Computed values

ordered NpAs0.75P0.25 (Im-3m, No. 229)
functional: OFR2
remark: doubtful: it includes the strain energy of another functional's geometry
energy of mixing from NpAs and NpP in the Pm-3m structure: 9.988 meV/atom